{"compound": "P42/mnm MgF2(110) on I4/mmm Bi2O2Se(101)", "method": "r2SCAN+rVV10", "ideal work of separation [J m-2]": 0.420, "shortest distance across the interface [Å]": 1.99, "interface dipole Δ [eV]": 1.08}
{"compound": "MgGeN2(010) deposited on cubic ZnS(100)", "method": "r2SCAN+rVV10", "ideal work of separation [J m-2]": 1.62, "shortest distance across the interface [Å]": 1.90, "interface dipole Δ [eV]": -0.0960}
{"compound": "GdScO3(001) deposited on SnO2(100)", "method": "r2SCAN+rVV10", "ideal work of separation [J m-2]": 2.85, "shortest distance across the interface [Å]": 1.99, "interface dipole Δ [eV]": -2.70}
{"compound": "Rb2PtC2(10-10) deposited on ZnTe(110)", "method": "r2SCAN+rVV10", "ideal work of separation [J m-2]": 0.190, "shortest distance across the interface [Å]": 3.49, "interface dipole Δ [eV]": -1.63}